DFT results

We ran r²SCAN on Y2ReOs2Al (C2/m) and found that its formation energy per atom is -0.40 eV per atom.

When BaAg2MgV2O8 (P-3) is calculated with HSE, the computed energy gap is 4.42 eV.

When PbTa2Se4 (Imm2) is calculated with r²SCAN, the total magnetic moment per atom is 0.00 μB per atom.

We ran r²SCAN on SnB2O3F2 (P31m) and found that its computed min. direct gap is 5.18 eV.

When Na₂CaTiS₄ (P2, #3) (start: r²SCAN) is calculated with G₀W₀@r²SCAN, the smallest direct quasiparticle gap from G0W0 on top of r2SCAN is 2.38 eV and the direct QP gap minus fundamental QP gap (G_0W_0 from r2SCAN) is 0.00 eV.

When GeBr₂ (P3̄m1, #164) is calculated with r²SCAN, the formation energy per atom is -0.55 eV per atom.

We ran r²SCAN on CsLiPbGeO₄ (Cmc2₁, #36) and found that its formation energy per atom is -1.79 eV per atom.

We ran r²SCAN on tetragonal CaSiO₃ perovskite (I4/mcm, #140) and found that its ε∞ (r2SCAN) is 3.55.

We ran anisotropic Eliashberg theory in PBEsol on BaAuSn₃ (P4/nmm, #129) and found that its anisotropic Eliashberg Tc is 0.2 K.

We ran Boltzmann transport at a constant relaxation time (r²SCAN's bands fitted to HSE06's, with spin-orbit coupling) on Bi₂IBr (C2/m, #12) (temperature: 600, bands: hse06) and found that its Seebeck coefficient S at 600 K and zero doping is -16 μV/K.

When RbIBr₂ (Pnma, #62) is calculated with r²SCAN+rVV10, the frequency of the lowest-lying optic mode at the zone centre is 33 cm⁻¹ and the top of the phonon spectrum at Γ with the LO–TO correction applied is 205 cm⁻¹.

We ran GGA-PBEsol on Hf2BN (R-3m) and found that its smallest principal value of the phonon-limited resistivity tensor at 300 K is 16.95 μΩ cm, its resistivity anisotropy ρ_max/ρ_min is 1.81, its phonon-limited electrical resistivity at 77 K from the Ziman formula is 1.96 μΩ cm, its relative temperature coefficient of the electron-phonon resistivity, d(ln ρ)/dT, at 300 K is 0.46 % per K, its Drude relaxation time at 300 K is 20.3 fs and its plasma frequency (PBEsol) is 3.48 eV.

When Rb₂AuIrBr₆ (Fm3̄m, #225) is calculated with r²SCAN+rVV10, the total magnetic moment per atom is 0.00 μB per atom.

We ran r²SCAN on alpha-SnSe (Pnma) and found that its electron effective mass is 0.20 m0.

We ran r²SCAN on KNa₂AuO₂ (Pnnm, #58) and found that its formation energy per atom is -1.21 eV per atom.

We ran GGA-PBEsol on TiMo₂C₂ (P3̄m1, #164) and found that its logarithmic average phonon frequency ω_log is 32.8 meV, its defect-free London length λL is 50 nm, its ξ0 (clean limit) is 1226 nm and its electron–phonon coupling constant times mean square phonon energy is 859 meV².

We ran r²SCAN+rVV10 on ZrICl (C2/m) and found that its formation energy per atom is -1.52 eV per atom.

When BaGaSn (P63/mmc) (wavelength: 1064, thickness: 10) is calculated with GGA-PBEsol, the lowest of the three principal plasma energies is 2.30 eV, the R at 1064 nm is 50 %, the −ε1/ε2 at 1064 nm is 0.00, the lightness index L* is 72, the colour coordinate a* is 7 and the b* (yellowness/blueness) is 0.00.

When chalcopyrite CdGeAs₂ is calculated with r²SCAN, the total magnetic moment per atom is 0.00 μB per atom.

We ran r²SCAN on LiMgAgIn (F4̄3m, #216) and found that its theoretical density is 5.77 g/cc, its energy above the lowest-energy combination of other phases is 6 meV atom⁻¹, its cohesive energy is 2.42 eV per atom and its Fermi-level density of states is 0.22 per eV per atom.

We ran r²SCAN, Reuss's bound at 300 K on B4 MgS and found that its bulk modulus (Reuss bound) at 300 K calculated with r²SCAN is 58.1 GPa. Experimentally, MgS (Fm-3m) has a bulk modulus of 78.9 GPa.

We ran r²SCAN+rVV10 on Ba2CdZn (Fm-3m) and found that its volume is 35.1 Å^3/atom.

We ran r²SCAN+rVV10 on LiSeH (P4₁, #76) and found that its theoretical density is 2.70 g/cc, its energy above the lowest-energy combination of other phases is -14 meV atom⁻¹ and its cohesive energy is 2.95 eV per atom.

When LaBiO₂Se (Cmcm, #63) is calculated with r²SCAN, of the electrons alone, at long wavelengths, the optical anisotropy Δn is 0.130 and the real part of the refractive index is 2.686.